When Sr2CaP4 (Fdd2, no. 43) is calculated with r²SCAN+rVV10, the Ca quadrupolar coupling constant C_Q (absolute value) is 2.82 MHz and the highest ν_NQR(Ca) is 0.584 MHz. When ZnInCrS4 (Imma, no. 74) is calculated with r2SCAN, the average atomic basin volume of zinc from Bader analysis is 14.0 Å^3, the average atomic basin volume of indium from Bader analysis is 14.3 Å^3, the average atomic basin volume of chromium from Bader analysis is 9.9 Å^3 and the average atomic basin volume of sulfur from Bader analysis is 24.9 Å^3. When CsFeH3CP2O10 (P2_1/c, no. 14) is calculated with r²SCAN+U+rVV10, the electric field gradient V_zz at Cs is -10.2 ×10²¹ V/m², the electric field gradient asymmetry η at the cesium nucleus is 0.46, the Cs quadrupolar coupling constant C_Q (absolute value) is 0.844 MHz, the highest ν_NQR(Cs) is 0.177 MHz, the electric field gradient V_zz at Fe is -1.94 ×10²¹ V/m² and the electric field gradient asymmetry η at the iron nucleus is 0.66. We ran r2SCAN on Ag3SnP7 (P2_1/m, no. 11) and found that its number of 3p electrons per phosphorus atom in filled states is 3.5 and its band center ε_3p − E_VBM of occupied P states is -4.41 eV. When CeAcTaN4 (Cmcm, no. 63) is calculated with r²SCAN shifted to the HSE06 gap, the computed absorption edge offset above E_g is 0.00 eV, the direct absorption edge (α = 10 μm⁻¹) is 1.70 eV, the α at 589 nm (direct transitions only) is 26 per μm and the ideal solar conversion efficiency of a 0.5 micron thick PV cell without phonon-assisted absorption is 32.6 %. When CsAgHBr3 (C2/m, no. 12) is calculated with HSE06, the computed energy band gap is 3.59 eV. When C24H32N2O4 (P-1, no. 2) is calculated with r²SCAN+rVV10, the number of 2p electrons per carbon atom in filled states is 2.8, the band center ε_2p − E_VBM of occupied C states is -5.22 eV, the number of 1s electrons per hydrogen atom in filled states is 0.7, the band center ε_1s − E_VBM of occupied H states is -5.17 eV, the number of 2p electrons per oxygen atom in filled states is 4.6 and the band center ε_2p − E_VBM of occupied O states is -3.73 eV. When SrScPt2Al (I-4m2) is calculated with r2SCAN, the ω_p is 3.92 eV, the rms Fermi velocity ⟨v_F²⟩^(1/2) is 4.65 ×10⁵ m/s, the λ × ρ_0 is 16.3 ×10⁻¹⁶ Ω m², the lowest plasma frequency ω_p is 3.84 eV, the highest plasma frequency ω_p in any direction is 3.95 eV and the resistivity scaling figure of merit ρλ for the best axis is 15.4 ×10⁻¹⁶ Ω m². We ran r²SCAN+rVV10 shifted to the HSE06 gap on Fr2K5O2Br3 (I4/mmm, no. 139) and found that its n(E ⊥ c) at 589 nm is 1.73 and its refractive index n in the crystallographic c direction at λ = 589 nm is 1.91. When Mn2(CO3)3 (P1, no. 1) is calculated with r²SCAN+U, the average atomic basin volume of manganese from Bader analysis is 8.9 Å^3, the average atomic basin volume of carbon from Bader analysis is 3.3 Å^3 and the average atomic basin volume of oxygen from Bader analysis is 15.0 Å^3. When C15H13N3O2 (P-1) is calculated with r²SCAN+rVV10, the shortest H–N bond length is 1.01 angstrom, the shortest C–H bond length is 1.08 angstrom, the shortest C–O bond length is 1.21 angstrom, the shortest C–N bond length is 1.31 angstrom and the C–C nearest-neighbor distance is 1.38 angstrom. When Ba3Au (Cmcm, no. 63) is calculated with r²SCAN+rVV10, the net spin magnetic moment including spin–orbit interaction is 0.46 μB per formula unit.